Computed values

r2SCAN ΔSCF on r2SCAN+rVV10 geometries gives a surface Y atom (bonded to 6 O; 1.6 Å below the surface's top heavy atom; one of 13 alike) of hydroxylated bixbyite Y2O3(111), with 3.1 bridging OH per nm² (remark: its lab check passed, but had no case like this; less sure for a transition metal in a compound) a core-level Y 3d5/2 binding-energy shift (relative to the substrate's own line) of 0.40 eV, an initial-state part of the Y 3d5/2 shift (relative to the substrate's own line) of 0.40 eV and a final-state (screening) part of the Y 3d5/2 shift (relative to the substrate's own line) of 0.00 eV.